DFT results

The band of the O-H stretch of weakly hydrogen-bonded OH bonded to Si (the higher in wavenumber of 2 such; 2 modes per cell) at the reacting site before the step Zr-O-H* + HfCl4 → Zr-O-HfCl3* + HCl (earlier: ZrCl4 binds at O-H and loses Cl as HCl, then H2O replaces the grafted group's Cl with OH, releasing HCl (three times)) on α-cristobalite SiO2(101) surface with 4.9 single silanol groups per nm² (simulation cell of 1.6 nm²) was studied in DFT-PBEsol (remark: such values missed their lab check in r2SCAN+rVV10), where its harmonic wavenumber (intensity-weighted mean) equals 3604 cm-1.

The band of the skeletal bend at C bonded to two C, N and two W (mixed with the skeletal bend at CH bonded to two C and two W; skeletal bend at CH bonded to two C and W; the highest in wavenumber of 3 such; one mode per cell) at the reacting site after the step aniline → NHPh* + H* (aniline dissociates at a bond to H) on bare W(110) (1.1 nm² cell) was studied in r2SCAN+rVV10 (remark: such values missed their lab check in r2SCAN+rVV10; the product may have lower forms), where its harmonic wavenumber equals 505 cm-1.